Simulation summary

TaI5 adsorbed on Si-terminated TaSi2(10-12) precovered with 13.8 H per nm², 1.53 nm² cell | rev-vdW-DF2 | longest Ta-I bond length in the adsorbate: 2.73 Å